Formula	Symmetry	Case	Method	Result
Y8As4P3S	R-3m, no. 166	neutral arsenic on the phosphorus site (AsP), 32-atom host supercell	DFT-HSE06	density of states within about 0.4 eV of the Fermi level 0.147 states/eV per atom
CaCu2Al2	P4/nmm, no. 129	-	DFT-PBEsol	volume 17.6 Å³/atom